Calculated properties

MACE-MPA-0 (machine-learned potential) run on NbMnRuGa (F-43m), -4.5% biaxial strain in the (001) plane finished: energy relative to the unstrained cell = 48.48 meV/atom, mean in-plane stress, positive in tension = -8.970 GPa